Simulation summary

* MnNb4S8 (P63/mmc), (10-10) surface, ending in half a plane of Nb over 2 S: r²SCAN vacuum work function 4.16 eV
* Nb3P(100) surface (I-4, no. 82), top layer Nb, then P and Nb: r²SCAN vacuum work function 3.80 eV
* Ge2Nb2Ru3(10-11) surface (R3m, no. 160), top layer half a plane of Ge, then Nb: r²SCAN vacuum work function 3.75 eV
* La4O19Os6(100) surface (I23, no. 197), top layer 2 O, then O: r²SCAN vacuum work function 4.63 eV
* Ba2Cu3O5(101) surface (Immm, no. 71), top layer Ba, then O: r²SCAN vacuum work function 3.26 eV
* MoFe2 Laves phase (P63/mmc), (10-11) surface, ending in Mo over MoFe: r²SCAN vacuum work function 4.26 eV
* Zr2Rh (I4/mcm), (211) surface, ending in Rh over Zr: r²SCAN vacuum work function 3.93 eV
* ordered LaSe0.75S0.25(110) surface (Cmmm, no. 65), top layer 2 La, then 2 Se: r2SCAN+rVV10 vacuum work function 3.36 eV
* HfCo3B2 (P6/mmm), (10-11) surface, ending in half a plane of Co over B: r²SCAN vacuum work function 4.67 eV
* ScRu6P4 (P-6m2), (10-10) surface, ending in half a plane of Ru over 2 Ru: r²SCAN vacuum work function 4.66 eV
* AlTi3N4 (Pm-3m), (110) surface, ending in half a plane of Ti2N2 over AlTiN2: r²SCAN vacuum work function 2.44 eV
* Gd3Sn7 (Cmmm), (110) surface, ending in half a plane of Sn over Sn and Gd: r²SCAN vacuum work function 3.96 eV
* CaGaPt(001) surface (Pnma, no. 62), top layer Ca, then Pt: r²SCAN vacuum work function 2.71 eV
* In7Pd3(111) surface (Im-3m, no. 229), top layer In, then Pd3In3: r²SCAN vacuum work function 3.95 eV
* Cu3Au-type Ir3Nb(110) surface, top layer 2 Ir, then NbIr: r²SCAN vacuum work function 4.53 eV
* AgCoTe4(001) surface (C2/m, no. 12), top layer Te, then Te and Co: r2SCAN+rVV10 vacuum work function 4.93 eV
* CoPt8(100) surface (I4/mmm, no. 139), top layer 3 Pt, then CoPt2: r²SCAN vacuum work function 5.19 eV
* fluorite-type Ga2Pt(100) surface (Fm-3m, no. 225), top layer Pt, then 2 Ga: r²SCAN vacuum work function 4.60 eV
* AsCdPSn(10-11) surface (R3m, no. 160), top layer half a plane of As, then Sn: r2SCAN+rVV10 vacuum work function 5.10 eV
* Ga2Li3(01-12) surface (R-3m, no. 166), top layer Li, then Li and Ga: r²SCAN vacuum work function 2.86 eV
* BaMgSi(100) surface (P4/nmm, no. 129), top layer BaMgSi, then BaMgSi: r²SCAN vacuum work function 2.64 eV
* Ru4SbZr3(10-11) surface (R-3m, no. 166), top layer Ru, then Zr, Ru, Zr, Ru and Zr: r²SCAN vacuum work function 3.56 eV
* Co2Ga2Sn(10-10) surface (P-3m1, no. 164), top layer Sn, then CoGa: r²SCAN vacuum work function 4.36 eV
* GeSi64(100) surface (P-43m, no. 215), top layer 7 Si (out of 8 Si), then GeSi8, 8 Si and 8 Si: r²SCAN vacuum work function 4.87 eV
* Eu2Co12P7 (P-6), (0001) surface, ending in EuCo6P3 over EuCo6P4: r²SCAN vacuum work function 3.92 eV
* Ge2IrLaMn(001) surface (I-4m2, no. 119), top layer half a plane of La, then Ge: r²SCAN vacuum work function 2.10 eV
* B18Ba2Sr(001) surface (P4/mmm, no. 123), top layer half a plane of Ba, then B, 4 B, B and Ba: r²SCAN vacuum work function 2.40 eV
* AlRh2Sc(100) surface (Fm-3m, no. 225), top layer 2 Rh, then ScAl: r²SCAN vacuum work function 4.04 eV
* CaLiSi2(102) surface (Pnma, no. 62), top layer Ca, then Ca and Li: r²SCAN vacuum work function 2.78 eV
* Cu2Cr3TaS8 (R-3m), (01-12) surface, ending in half a plane of Cu over CrTaS4: r²SCAN vacuum work function 4.68 eV
* NbS3-HP(100) surface, top layer S, then S, half a plane of S and Nb: r2SCAN+rVV10 vacuum work function 5.71 eV
* B3Ir2(0001) surface (P63/mmc, no. 194), top layer B, then Ir: r²SCAN vacuum work function 4.78 eV